{"compound": "VNb2CN2", "space_group": "I4/mmm, #139", "system": "neutral Nb on the vanadium site (Nb_V), 30-atom simulation cell", "method": "r²SCAN", "average outward relaxation of the first-neighbor shell around the defect [angstrom]": 0.043, "largest displacement magnitude among host-lattice atoms [angstrom]": 0.054}